First-principles data

| formula | symmetry | case | functional | remark | result | observed |
|---|---|---|---|---|---|---|
| ZnNiPd<sub>2</sub>Sc<sub>4</sub> (11-20) | R-3m | 6.9 Å film | HSE03 | - | density of states within about 0.2 eV of the Fermi energy 0.607 states/eV per atom | - |
| Sn<sub>4</sub>InSr (010) | Immm | 10.5 Å film | PBEsol | doubtful | density of states within about 0.2 eV of the Fermi energy 0.440 states/eV per atom | - |
| IrMn<sub>3</sub> | Pm-3m | - | HSE06 | - | density of states within about 0.2 eV of the Fermi energy 0.469 states/eV per atom; spin polarization near the Fermi level 5.25 %; max. atomic spin moment m<sub>s</sub> 3.662 μB | IrMn3 (phase not stated): ordered moment = 2.6 μB (for Mn) |
| Al<sub>2</sub>Cu<sub>3</sub>Au (001) | I4<sub>1</sub>/amd | 23.0 Å film | HSE06 | doubtful | density of states within about 0.2 eV of the Fermi energy 0.211 states/eV per atom | - |